[WC] TiNb7N8 (P2/m, #10): volume = 10.5 Å³/atom